First-principles data

Formula; System; Theory; Remark; Mean initial-state O 1s binding-energy shift (relative to the same atoms without the defect) [eV]
In-Ga-Zn oxide (amorphous, 2:3:1 metal atomic ratio); "15 O atoms (those within 4 Å of the defect) at an O vacancy holding one H (charge +1; as H on metal; the missing O was bonded to 1 In, 2 Ga and 1 Zn; nearest metals Ga at 1.8 Å, Zn at 2.2 Å, In at 2.4 Å, Ga at 3.1 Å and Zn at 3.5 Å)"; r2SCAN meta-GGA; "not checked against measurements; a learned potential made the glass; includes a lasting rearrangement of the glass; without the cell's charged background, about 0.2 eV higher per unit of positive charge"; 0.02